Computed values

Hf3 Na1 P4 (R-3m) was studied in r2SCAN meta-GGA, where its density equals 7.26 g/cm^3, its energy above the lowest-energy combination of other phases equals 19 meV/atom, its cohesive energy of the solid equals 5.40 eV/atom and its total DOS at the Fermi energy equals 0.21 per eV per atom.

strontium sulfate (I-42m) was studied in r2SCAN meta-GGA, where its density equals 3.56 g/cm^3, its energy above the lowest-energy combination of other phases equals 19 meV/atom and its cohesive energy of the solid equals 5.09 eV/atom. Experiment gives SrSO4 (celestine, Pnma) a density of 3.96 g/cm³.